Simulation summary

CaZrO2I2 [P4mm], at 2 GPa by PBE+D3(BJ) (remark: doubtful) → hole mass (harmonic mean over directions) 0.690 m_e
BaSrZr2O6 [Amm2] by optB88-vdW → hole mass (harmonic mean over directions) 1.317 m_e